{"formula": "InCu5Ga2", "sg": "I4/mmm", "xc": "PBEsol", "remark": "doubtful: the cell and its end members may not have kept one structure", "energy of mixing from In3Ga and Cu3Ga in the Pm-3m structure [meV/atom]": 103.3}
{"formula": "InCu2Ga", "sg": "P4/mmm", "xc": "PET-OMAD-S (machine-learned potential)", "remark": "doubtful: the cell and its end members may not have kept one structure", "energy of mixing from In3Ga and Cu3Ga in the Pm-3m structure [meV/atom]": 139.6}